Simulation summary

Crystal, Symmetry, Case, Method, Remark, Result
2H delafossite copper indium oxide, -, +1.6% biaxial strain in the (11-20) plane, DFT-PBE, -, elastic strain energy 5.231 meV/atom; mean in-plane stress σ∥ (positive = tensile) 3.810 GPa
Cu2CdSnTe2S2, Fmm2, "+3% biaxial strain in the (001) plane, other dimensions held", DFT-PBEsol, -, elastic strain energy 16.74 meV/atom; mean in-plane stress σ∥ (positive = tensile) 3.361 GPa
ceria (CeO2), -, +1% biaxial strain in the (001) plane, PBE+D3, -, elastic strain energy 2.948 meV/atom; mean in-plane stress σ∥ (positive = tensile) 3.707 GPa
B3PAs2, Imm2, +1.6% biaxial strain in the (100) plane, DFT-r2SCAN, -, elastic strain energy 7.973 meV/atom; mean in-plane stress σ∥ (positive = tensile) 6.035 GPa
TaNb5P6, Imm2, "+2.4% biaxial strain in the (010) plane, other dimensions held", PET-OMAD-S (machine-learned potential), -, elastic strain energy 20.79 meV/atom; mean in-plane stress σ∥ (positive = tensile) 8.497 GPa
CoCu3Al3, Imm2, +1.5% biaxial strain in the (100) plane, MACE-MPA-0 (machine-learned potential), -, elastic strain energy 3.406 meV/atom; mean in-plane stress σ∥ (positive = tensile) 2.839 GPa
InAlSb2, Cm, +1% uniaxial strain along [001], MACE-MPA-0 (machine-learned potential), -, elastic strain energy 0.509 meV/atom; uniaxial stress (tension positive) 0.501 GPa
Zr3AlN, Cmcm, "-1.5% biaxial strain in the (001) plane, other dimensions held", SevenNet-0 (machine-learned potential), -, elastic strain energy 7.333 meV/atom; mean in-plane stress σ∥ (positive = tensile) -4.615 GPa
ZnCdO2, Cm, "+2% biaxial strain in the (010) plane, other dimensions held", DFT-PBE, doubtful, elastic strain energy 7.962 meV/atom
NaLuO2, I41/amd, +2.25% biaxial strain in the (001) plane, optB88-vdW, -, elastic strain energy 10.71 meV/atom; mean in-plane stress σ∥ (positive = tensile) 5.623 GPa
PtH4, I41md, -1% biaxial strain in the (001) plane, DFT-PBEsol, -, elastic strain energy 0.459 meV/atom; mean in-plane stress σ∥ (positive = tensile) -0.879 GPa
L12 Pd3Sn, Pm-3m, -0.5% uniaxial strain along [111], rev-vdW-DF2, -, elastic strain energy 0.260 meV/atom; uniaxial stress (tension positive) -1.016 GPa
SnSi4C5, Cm, +0.5% uniaxial strain along [010], PET-OMAD-S (machine-learned potential), -, elastic strain energy 0.326 meV/atom; uniaxial stress (tension positive) 1.825 GPa
niobium diselenide, -, "ultrathin sheet, +3% uniaxial strain along a shortest lattice vector", PET-OMAD-S (machine-learned potential), -, elastic strain energy 5.187 meV/atom; uniaxial stress (tension positive) 1.699 N/m
NaYbS2, R-3m, -1% uniaxial strain along [0001], SevenNet-0+D3(BJ) (machine-learned potential), doubtful: it relaxed to a cell whose proportions differ from the given one's by over 8%, elastic strain energy 0.039 meV/atom; uniaxial stress (tension positive) -0.052 GPa
Si2GeO6, C222, +1% biaxial strain in the (010) plane, PET-MAD-S 1.6 (machine-learned potential), -, elastic strain energy 1.756 meV/atom; mean in-plane stress σ∥ (positive = tensile) 1.864 GPa